Relaxed structures from a DFT study of these cases:
- N on Si's site with added H near the interface of pseudomorphic Si0.75Ge0.25 on Si(001)
- N on Si's site near the interface of pseudomorphic Si0.75Ge0.25 on Si(001)

They can include metastable forms and reference structures, such as a clean host or a free molecule. Learned potentials proposed many of the starting structures, and made any amorphous part.

A periodic cell (Ge30HNSi209), relaxed in r2SCAN:
241
Lattice="12.174 0 0 0 12.174 0 0 0 32.9198" pbc="T T T"
Si 7.91 0.6 0.689
Si 11.56 1.854 0.696
Si 3.034 3.032 0.714
Si 6.677 4.287 0.693
Ge 10.341 5.475 0.717
Si 1.827 6.684 0.712
Si 5.467 7.926 0.71
Ge 9.118 9.136 0.715
Ge 0.625 10.309 0.694
Si 4.265 11.565 0.719
Ge 0.02 0.029 2.093
Si 3.664 1.219 2.087
Ge 7.315 2.446 2.088
Si 10.975 3.636 2.111
Si 2.414 4.853 2.067
Si 6.111 6.111 2.061
Si 9.756 7.313 2.122
Si 1.237 8.483 2.112
Si 4.864 9.743 2.094
Si 8.48 10.983 2.09
Ge 4.258 5.5 3.448
Si 7.92 6.715 3.442
Si 1.872 0.613 3.477
Si 5.478 1.803 3.471
Si 9.171 3.035 3.483
Si 0.614 4.275 3.467
Si 11.59 7.897 3.479
Si 3.049 9.139 3.474
Si 6.681 10.363 3.468
Ge 10.316 11.573 3.502
Si 7.314 8.527 4.795
Si 10.992 9.717 4.833
Si 2.485 10.98 4.836
Si 6.108 0.014 4.854
Si 9.739 1.252 4.9
Ge 1.23 2.44 4.883
Ge 4.887 3.634 4.889
Ge 8.549 4.887 4.861
Si 0.023 6.082 4.861
Si 3.63 7.325 4.852
Si 7.913 0.656 6.238
Si 1.84 6.687 6.234
Ge 5.503 7.899 6.211
Ge 9.158 9.089 6.207
Ge 0.639 10.373 6.232
Si 4.283 11.622 6.216
Si 11.553 1.834 6.283
Si 3.054 3.054 6.302
Si 6.728 4.265 6.275
Si 10.404 5.47 6.257
Si 3.693 1.231 7.642
Si 7.341 2.461 7.64
Si 2.45 4.886 7.638
Si 6.112 6.075 7.633
Si 9.758 7.26 7.621
Si 1.235 8.507 7.593
Ge 4.913 9.795 7.617
Ge 8.573 10.986 7.619
Si 0.027 0.036 7.654
Si 10.981 3.661 7.655
Si 1.862 0.639 9.002
Si 5.526 1.861 9.002
Si 9.159 3.056 9.034
Si 0.634 4.276 9.022
Si 4.29 5.471 8.988
Si 7.949 6.66 8.98
Ge 11.585 7.927 9.014
Ge 3.033 9.152 9.012
Si 6.755 10.363 9.011
Si 10.406 11.585 9.037
Ge 6.194 0.031 10.4
Si 9.768 1.222 10.388
Si 1.28 2.46 10.376
Si 4.914 3.678 10.369
Si 8.535 4.886 10.395
Si 0.054 6.093 10.405
Ge 3.684 7.281 10.427
Ge 7.379 8.512 10.381
Si 10.992 9.774 10.426
Si 2.414 10.997 10.385
Si 3.091 3.102 11.731
Ge 4.277 11.595 11.746
Si 8.028 0.615 11.847
Ge 11.618 1.798 11.773
Si 6.723 4.276 11.764
Ge 10.368 5.565 11.799
Si 1.827 6.692 11.821
Si 5.561 7.871 11.771
Si 9.19 9.173 11.81
Si 0.644 10.357 11.787
Si 3.693 1.298 13.085
Si 7.363 2.468 13.13
Ge 4.981 9.721 13.129
Ge 10.982 3.672 13.187
Si 2.469 4.873 13.162
Si 6.124 6.078 13.173
Si 9.769 7.411 13.237
Si 1.271 8.55 13.159
Si 8.655 10.956 13.243
Si 0.058 12.139 13.198
Si 1.925 0.65 14.43
Ge 5.515 1.858 14.52
Si 9.12 3.083 14.545
Si 0.666 4.249 14.538
Si 4.273 5.505 14.543
Si 7.935 6.715 14.548
Si 3.131 9.117 14.473
Si 6.79 10.367 14.553
Ge 11.63 8.055 14.669
Si 10.496 11.51 14.678
Si 2.67 11.035 15.699
Si 6.151 0.007 15.902
Ge 9.741 1.228 15.911
Ge 1.245 2.39 15.916
Si 4.87 3.695 15.92
Si 8.516 4.884 15.918
Ge 0.014 6.057 15.932
Si 3.639 7.334 15.908
Si 7.31 8.525 15.914
Si 11.085 9.807 16.311
H 1.484 10.697 16.502
Si 4.323 11.612 17.233
Si 7.913 0.591 17.307
Si 11.61 1.643 17.309
Si 3.049 3.114 17.294
Si 6.688 4.276 17.281
Si 10.337 5.396 17.306
Si 1.774 6.873 17.299
Si 5.463 7.935 17.268
Si 9.099 9.088 17.333
N 12.161 10.146 17.755
Si 3.615 1.227 18.61
Si 7.271 2.426 18.638
Si 10.961 3.53 18.643
Si 2.379 4.968 18.634
Si 6.045 6.096 18.636
Si 0.909 8.776 18.553
Si 4.8 9.761 18.613
Si 12.077 11.789 18.561
Si 9.69 7.233 18.669
Si 8.448 10.917 18.675
Si 1.749 0.482 19.882
Si 2.886 9.199 19.889
Si 5.432 1.819 19.995
Si 9.1 3.013 20.002
Si 0.579 4.243 19.984
Si 4.214 5.494 19.994
Si 7.855 6.672 20.018
Si 11.487 7.886 20.028
Si 6.609 10.334 20.014
Si 10.269 11.516 20.036
Si 1.163 2.356 21.271
Si 4.821 3.65 21.346
Si 3.546 7.347 21.281
Si 9.695 1.196 21.37
Si 8.479 4.843 21.361
Si 12.133 6.056 21.36
Si 7.245 8.511 21.366
Si 10.882 9.703 21.398
Si 2.399 10.955 21.364
Si 6.038 12.172 21.367
Si 7.868 0.591 22.728
Si 11.535 1.808 22.701
Si 2.984 2.995 22.669
Si 6.648 4.242 22.716
Si 10.302 5.464 22.72
Si 1.782 6.688 22.702
Si 5.387 7.919 22.681
Si 0.562 10.333 22.716
Si 4.219 11.56 22.728
Si 9.061 9.11 22.751
Si 2.391 4.839 24.039
Si 6.024 6.086 24.049
Si 3.611 1.212 24.078
Si 7.264 2.422 24.082
Si 10.926 3.636 24.07
Si 9.692 7.284 24.091
Si 1.177 8.509 24.077
Si 4.827 9.731 24.079
Si 8.476 10.948 24.099
Si 12.138 12.163 24.077
Si 1.789 0.602 25.441
Si 5.439 1.815 25.441
Si 9.098 3.029 25.435
Si 0.577 4.254 25.429
Si 4.215 5.453 25.416
Si 7.856 6.682 25.43
Si 11.526 7.903 25.441
Si 3.004 9.12 25.438
Si 6.651 10.335 25.45
Si 10.314 11.559 25.445
Si 9.711 1.213 26.808
Si 1.19 2.433 26.8
Si 4.84 3.644 26.797
Si 8.483 4.857 26.793
Si 12.146 6.078 26.799
Si 3.619 7.286 26.786
Si 7.274 8.509 26.802
Si 10.929 9.733 26.804
Si 2.405 10.95 26.801
Si 6.05 12.165 26.806
Si 7.882 0.601 28.164
Si 11.542 1.826 28.167
Si 3.019 3.039 28.163
Si 6.665 4.248 28.163
Si 10.315 5.468 28.155
Si 1.801 6.689 28.16
Si 5.447 7.895 28.154
Si 9.103 9.124 28.164
Si 0.585 10.343 28.164
Si 4.229 11.558 28.169
Si 12.161 -0.001 29.525
Si 3.632 1.217 29.531
Si 7.279 2.426 29.53
Si 10.935 3.652 29.532
Si 2.419 4.869 29.525
Si 6.062 6.077 29.523
Si 9.717 7.295 29.52
Si 1.204 8.519 29.524
Si 4.852 9.725 29.517
Si 8.502 10.954 29.527
Si 1.812 0.607 30.894
Si 5.458 1.822 30.901
Si 9.109 3.036 30.89
Si 0.599 4.263 30.889
Si 4.242 5.475 30.897
Si 7.888 6.692 30.881
Si 11.55 7.904 30.875
Si 3.038 9.121 30.889
Si 6.674 10.343 30.884
Si 10.336 11.57 30.883
Si 8.489 4.865 32.239
Si 0.013 6.097 32.247
Si 7.269 8.514 32.242
Si 10.947 9.735 32.221
Si 2.466 10.96 32.242
Si 9.736 1.218 32.259
Si 1.212 2.438 32.256
Si 4.851 3.652 32.265
Si 3.645 7.303 32.268
Si 6.079 12.168 32.258

A periodic cell (Ge30HNSi209), relaxed in r2SCAN:
241
Lattice="12.174 0 0 0 12.174 0 0 0 32.9198" pbc="T T T"
Si 7.912 0.6 0.69
Si 11.561 1.854 0.696
Si 3.036 3.032 0.714
Si 6.678 4.287 0.694
Ge 10.342 5.475 0.718
Si 1.828 6.684 0.713
Si 5.468 7.926 0.71
Ge 9.119 9.135 0.716
Ge 0.626 10.309 0.694
Si 4.266 11.565 0.719
Ge 0.02 0.029 2.093
Si 3.664 1.218 2.087
Ge 7.315 2.446 2.089
Si 10.975 3.635 2.111
Si 2.414 4.852 2.068
Si 6.111 6.111 2.061
Si 9.756 7.312 2.123
Si 1.237 8.483 2.112
Si 4.864 9.742 2.094
Si 8.479 10.983 2.091
Ge 4.258 5.5 3.448
Si 7.919 6.715 3.444
Si 1.872 0.613 3.477
Si 5.477 1.802 3.471
Si 9.17 3.034 3.483
Si 0.614 4.275 3.467
Si 11.589 7.897 3.481
Si 3.048 9.139 3.474
Si 6.681 10.361 3.468
Ge 10.315 11.572 3.503
Si 7.312 8.526 4.796
Si 10.991 9.716 4.835
Si 2.483 10.979 4.836
Si 6.106 0.012 4.853
Si 9.738 1.251 4.902
Ge 1.228 2.439 4.883
Ge 4.885 3.632 4.889
Ge 8.547 4.885 4.862
Si 0.022 6.081 4.861
Si 3.628 7.324 4.852
Si 7.91 0.653 6.238
Si 1.839 6.687 6.235
Ge 5.5 7.897 6.213
Ge 9.155 9.088 6.209
Ge 0.637 10.373 6.233
Si 4.281 11.62 6.216
Si 11.552 1.832 6.284
Si 3.052 3.053 6.301
Si 6.726 4.263 6.276
Si 10.403 5.469 6.258
Si 3.689 1.23 7.642
Si 7.336 2.457 7.641
Si 2.449 4.885 7.638
Si 6.108 6.072 7.633
Si 9.755 7.257 7.622
Si 1.233 8.506 7.594
Ge 4.909 9.794 7.617
Ge 8.568 10.985 7.621
Si 0.025 0.035 7.654
Si 10.98 3.66 7.655
Si 1.86 0.636 9.005
Si 5.519 1.859 9.003
Si 9.156 3.052 9.03
Si 0.633 4.275 9.022
Si 4.287 5.466 8.991
Si 7.944 6.658 8.979
Ge 11.582 7.925 9.014
Ge 3.03 9.151 9.014
Si 6.747 10.363 9.013
Si 10.402 11.583 9.037
Ge 6.177 0.029 10.403
Si 9.765 1.22 10.388
Si 1.279 2.459 10.376
Si 4.905 3.671 10.375
Si 8.528 4.879 10.391
Si 0.054 6.092 10.404
Ge 3.684 7.279 10.426
Ge 7.368 8.51 10.38
Si 10.989 9.773 10.426
Si 2.411 10.995 10.39
Si 3.086 3.087 11.743
Si 8.016 0.618 11.838
Ge 11.618 1.795 11.771
Si 6.718 4.272 11.764
Ge 10.363 5.556 11.789
Si 1.828 6.693 11.82
Si 5.552 7.875 11.777
Si 9.182 9.172 11.803
Si 0.638 10.354 11.79
Ge 4.267 11.591 11.762
Si 3.662 1.278 13.113
Si 7.351 2.464 13.131
Ge 4.951 9.713 13.149
Ge 10.98 3.668 13.184
Si 2.469 4.872 13.158
Si 6.119 6.077 13.169
Si 9.756 7.4 13.219
Si 1.282 8.551 13.161
Si 8.629 10.956 13.229
Si 0.062 12.142 13.2
Si 1.917 0.588 14.483
Ge 5.502 1.848 14.521
Si 9.115 3.081 14.54
Si 0.667 4.245 14.532
Si 4.272 5.504 14.54
Si 7.932 6.714 14.544
Si 3.1 9.159 14.519
Ge 11.625 8.029 14.635
Si 6.773 10.37 14.552
Si 10.471 11.526 14.644
Si 2.522 10.981 15.819
Si 6.126 -0.001 15.911
Ge 9.732 1.228 15.911
Ge 1.249 2.385 15.904
Si 4.869 3.692 15.916
Si 8.514 4.883 15.914
Ge 0.016 6.055 15.929
Si 3.646 7.341 15.896
Si 7.319 8.531 15.909
Si 11.04 9.795 16.215
H 1.017 10.496 16.974
Si 4.275 11.593 17.204
Si 7.901 0.593 17.301
Si 11.601 1.681 17.297
Si 3.052 3.102 17.291
Si 6.688 4.275 17.277
Si 10.336 5.404 17.299
Si 1.796 6.842 17.289
Si 5.469 7.938 17.266
Si 9.108 9.098 17.34
N 0.157 10.207 17.623
Si 3.628 1.216 18.602
Si 7.274 2.428 18.636
Si 10.96 3.549 18.645
Si 2.392 4.952 18.634
Si 6.05 6.098 18.631
Si 0.975 8.708 18.581
Si 4.807 9.77 18.604
Si 12.085 11.884 18.59
Si 9.689 7.235 18.664
Si 8.445 10.925 18.671
Si 1.77 0.505 19.9
Si 2.919 9.195 19.908
Si 5.437 1.819 19.991
Si 9.103 3.016 19.999
Si 0.586 4.251 19.983
Si 4.224 5.492 19.993
Si 7.857 6.673 20.017
Si 11.482 7.903 20.018
Si 6.612 10.334 20.012
Si 10.273 11.503 20.025
Si 1.172 2.372 21.282
Si 4.83 3.65 21.345
Si 3.563 7.34 21.291
Si 6.046 0 21.364
Si 9.709 1.195 21.36
Si 8.486 4.846 21.361
Si 12.143 6.07 21.351
Si 7.252 8.513 21.364
Si 10.888 9.708 21.404
Si 2.403 10.957 21.365
Si 7.879 0.591 22.721
Si 11.542 1.811 22.701
Si 2.995 3.004 22.674
Si 6.655 4.245 22.716
Si 10.311 5.471 22.713
Si 1.789 6.693 22.703
Si 5.4 7.919 22.687
Si 0.57 10.337 22.72
Si 4.227 11.563 22.727
Si 9.065 9.112 22.752
Si 2.396 4.845 24.043
Si 3.617 1.214 24.078
Si 7.273 2.422 24.078
Si 10.932 3.641 24.066
Si 6.033 6.085 24.053
Si 9.699 7.285 24.09
Si 1.183 8.511 24.079
Si 4.833 9.733 24.08
Si 8.482 10.951 24.098
Si 12.143 12.167 24.079
Si 1.795 0.604 25.441
Si 5.447 1.816 25.439
Si 9.104 3.033 25.433
Si 0.581 4.255 25.429
Si 4.221 5.457 25.419
Si 7.863 6.683 25.432
Si 11.531 7.905 25.442
Si 3.01 9.123 25.44
Si 6.656 10.338 25.45
Si 10.319 11.561 25.446
Si 9.716 1.216 26.807
Si 1.193 2.435 26.8
Si 4.845 3.645 26.796
Si 8.489 4.858 26.795
Si 12.149 6.079 26.8
Si 3.623 7.288 26.788
Si 7.278 8.511 26.802
Si 10.933 9.734 26.805
Si 2.41 10.952 26.802
Si 6.055 12.167 26.806
Si 7.886 0.603 28.164
Si 11.546 1.827 28.167
Si 3.024 3.04 28.162
Si 6.669 4.249 28.163
Si 10.319 5.469 28.157
Si 1.805 6.69 28.16
Si 5.452 7.897 28.154
Si 9.107 9.125 28.165
Si 0.589 10.344 28.165
Si 4.233 11.56 28.17
Si 12.164 0 29.525
Si 3.635 1.218 29.531
Si 7.282 2.427 29.53
Si 10.939 3.653 29.532
Si 2.422 4.869 29.525
Si 6.065 6.078 29.524
Si 9.72 7.296 29.521
Si 1.207 8.52 29.525
Si 4.855 9.727 29.517
Si 8.505 10.955 29.528
Si 1.814 0.608 30.894
Si 5.461 1.823 30.901
Si 9.111 3.037 30.891
Si 0.602 4.263 30.889
Si 4.245 5.476 30.897
Si 7.891 6.692 30.881
Si 11.552 7.904 30.876
Si 3.041 9.122 30.889
Si 6.677 10.344 30.885
Si 10.338 11.571 30.884
Si 8.491 4.866 32.24
Si 0.015 6.097 32.247
Si 7.271 8.514 32.243
Si 10.949 9.735 32.221
Si 2.467 10.96 32.242
Si 9.737 1.218 32.26
Si 1.214 2.438 32.256
Si 4.852 3.652 32.265
Si 3.646 7.303 32.268
Si 6.08 12.168 32.259

A periodic cell (Ge30HNSi209), relaxed in r2SCAN:
241
Lattice="12.174 0 0 0 12.174 0 0 0 32.9198" pbc="T T T"
Si 7.915 0.598 0.69
Si 11.563 1.852 0.694
Si 3.037 3.032 0.712
Si 6.68 4.286 0.691
Ge 10.343 5.473 0.718
Si 1.829 6.684 0.712
Si 5.47 7.926 0.708
Ge 9.121 9.133 0.715
Ge 0.628 10.309 0.693
Si 4.27 11.566 0.716
Ge 0.014 0.023 2.092
Si 3.66 1.214 2.084
Ge 7.311 2.441 2.087
Si 10.971 3.629 2.11
Si 2.408 4.848 2.066
Si 6.107 6.106 2.059
Si 9.751 7.306 2.124
Si 1.231 8.478 2.113
Si 4.858 9.736 2.091
Si 8.473 10.974 2.092
Ge 4.253 5.487 3.446
Si 7.914 6.699 3.445
Si 1.868 0.599 3.473
Si 5.473 1.788 3.467
Si 9.166 3.018 3.482
Si 0.608 4.263 3.468
Si 11.583 7.884 3.483
Si 3.044 9.126 3.473
Si 6.673 10.341 3.469
Ge 10.309 11.556 3.501
Si 7.296 8.501 4.802
Si 10.975 9.697 4.837
Si 2.471 10.962 4.833
Si 6.093 12.165 4.847
Si 9.724 1.229 4.899
Ge 1.219 2.42 4.878
Ge 4.876 3.614 4.885
Ge 8.537 4.864 4.861
Si 0.009 6.064 4.865
Si 3.617 7.307 4.851
Si 7.894 0.621 6.234
Si 1.83 6.661 6.235
Ge 5.485 7.86 6.222
Ge 9.138 9.061 6.212
Ge 0.626 10.347 6.23
Si 4.27 11.595 6.212
Si 11.543 1.803 6.275
Si 3.044 3.025 6.296
Si 6.716 4.232 6.274
Si 10.388 5.444 6.261
Si 3.674 1.199 7.64
Si 7.311 2.417 7.636
Si 10.965 3.623 7.645
Si 2.439 4.852 7.633
Si 6.088 6.024 7.644
Si 9.726 7.228 7.628
Si 1.215 8.477 7.592
Ge 4.892 9.765 7.613
Ge 8.543 10.954 7.626
Si 0.008 0.004 7.651
Si 1.845 0.598 9
Si 5.498 1.817 9.012
Si 9.137 3.002 9.009
Si 0.623 4.229 9.005
Si 4.272 5.396 9.008
Si 7.913 6.626 8.993
Ge 11.561 7.888 9.01
Ge 3.016 9.113 9.008
Si 6.719 10.331 9.022
Si 10.384 11.547 9.031
Si 9.739 1.179 10.38
Si 1.263 2.418 10.371
Si 4.868 3.594 10.42
Si 8.498 4.815 10.366
Si 0.031 6.037 10.38
Ge 3.678 7.232 10.406
Ge 7.327 8.483 10.399
Si 10.962 9.734 10.42
Si 2.392 10.954 10.384
Ge 6.146 12.166 10.424
Ge 11.597 1.764 11.748
Ge 10.335 5.477 11.746
Si 7.996 0.582 11.841
Si 3.041 2.977 11.805
Si 6.704 4.218 11.767
Si 1.828 6.61 11.77
Si 5.507 7.841 11.805
Si 9.154 9.141 11.805
Si 0.622 10.305 11.775
Ge 4.229 11.546 11.786
Si 7.326 2.415 13.149
Si 9.718 7.312 13.149
Si 1.268 8.459 13.088
Si 3.58 1.151 13.228
Ge 10.955 3.617 13.178
Si 2.457 4.816 13.154
Si 6.123 6.033 13.162
Ge 4.902 9.686 13.196
Si 8.597 10.927 13.24
Si 0.016 12.103 13.164
Ge 5.469 1.788 14.54
Si 0.657 4.181 14.514
Si 4.293 5.424 14.512
Si 7.932 6.685 14.537
Ge 11.611 7.877 14.492
Si 3.033 9.022 14.531
Si 1.77 0.446 14.62
Si 9.1 3.032 14.553
Si 6.745 10.338 14.575
Si 10.464 11.498 14.624
Ge 9.715 1.189 15.946
Ge 1.194 2.359 15.947
Si 4.873 3.645 15.926
Si 8.525 4.866 15.912
Ge 0.04 6 15.904
Si 3.73 7.246 15.881
Si 7.419 8.537 15.915
Si 6.002 12.104 15.941
Si 11.244 9.682 15.988
Si 2.256 10.692 15.968
N 0.764 9.9 16.939
Si 1.895 6.676 17.238
Si 7.829 0.576 17.306
Si 3.057 3.039 17.291
Si 6.697 4.267 17.276
Si 10.327 5.492 17.291
Si 5.545 7.929 17.255
Si 9.279 9.181 17.291
Si 4.115 11.494 17.283
Si 11.518 1.858 17.375
H 0.481 10.764 17.583
Si 1.199 8.616 18.353
Si 3.614 1.202 18.65
Si 7.285 2.44 18.645
Si 2.438 4.873 18.648
Si 6.092 6.1 18.632
Si 9.735 7.326 18.637
Si 4.882 9.736 18.629
Si 12.128 0.09 18.726
Si 10.926 3.701 18.667
Si 8.544 10.972 18.659
Si 11.596 8.025 19.881
Si 2.968 9.204 19.881
Si 1.777 0.687 20.029
Si 5.452 1.835 19.994
Si 9.104 3.066 20.015
Si 0.597 4.306 20.003
Si 4.256 5.508 19.993
Si 7.905 6.723 19.999
Si 6.7 10.363 19.994
Si 10.326 11.649 20.041
Si 0.016 6.184 21.296
Si 3.589 7.365 21.29
Si 10.948 9.787 21.328
Si 2.411 11.002 21.326
Si 6.081 0.02 21.357
Si 9.7 1.263 21.404
Si 1.214 2.501 21.392
Si 4.856 3.677 21.356
Si 8.507 4.901 21.36
Si 7.29 8.545 21.359
Si 7.881 0.646 22.746
Si 11.552 1.87 22.728
Si 3.038 3.097 22.74
Si 6.679 4.29 22.718
Si 10.356 5.542 22.676
Si 1.814 6.743 22.704
Si 5.43 7.956 22.679
Si 9.13 9.157 22.703
Si 0.598 10.38 22.702
Si 4.242 11.587 22.699
Si 12.164 0.031 24.073
Si 3.64 1.244 24.07
Si 7.278 2.472 24.095
Si 10.953 3.711 24.063
Si 2.427 4.923 24.084
Si 6.051 6.127 24.055
Si 9.73 7.336 24.07
Si 1.205 8.561 24.073
Si 4.853 9.77 24.069
Si 8.515 10.981 24.075
Si 1.817 0.636 25.436
Si 5.456 1.851 25.447
Si 9.124 3.084 25.428
Si 0.6 4.3 25.438
Si 4.249 5.517 25.445
Si 7.892 6.724 25.418
Si 11.555 7.941 25.436
Si 3.032 9.16 25.437
Si 6.686 10.367 25.431
Si 10.341 11.592 25.437
Si 6.077 0.02 26.797
Si 9.734 1.251 26.793
Si 1.208 2.465 26.796
Si 4.851 3.679 26.801
Si 8.501 4.898 26.793
Si 12.163 6.117 26.805
Si 3.643 7.338 26.805
Si 7.295 8.543 26.795
Si 10.949 9.765 26.801
Si 2.427 10.985 26.8
Si 7.906 0.629 28.155
Si 11.56 1.85 28.161
Si 3.032 3.067 28.165
Si 6.682 4.276 28.161
Si 10.331 5.497 28.158
Si 1.819 6.72 28.165
Si 5.474 7.931 28.161
Si 9.123 9.149 28.16
Si 0.605 10.368 28.162
Si 4.254 11.584 28.165
Si 12.173 0.02 29.522
Si 3.646 1.238 29.527
Si 7.292 2.448 29.524
Si 10.946 3.672 29.528
Si 2.427 4.891 29.527
Si 6.072 6.1 29.524
Si 9.726 7.319 29.521
Si 1.215 8.543 29.528
Si 4.868 9.753 29.521
Si 8.516 10.978 29.522
Si 1.824 0.619 30.89
Si 5.471 1.837 30.897
Si 9.12 3.048 30.888
Si 0.607 4.275 30.889
Si 4.251 5.489 30.896
Si 7.898 6.705 30.881
Si 11.559 7.918 30.877
Si 3.051 9.136 30.888
Si 6.69 10.361 30.885
Si 10.348 11.582 30.881
Si 8.493 4.873 32.238
Si 0.014 6.105 32.247
Si 7.273 8.523 32.241
Si 10.95 9.743 32.221
Si 2.47 10.968 32.241
Si 6.084 0.005 32.258
Si 9.739 1.225 32.258
Si 1.216 2.445 32.253
Si 4.854 3.66 32.263
Si 3.647 7.311 32.267
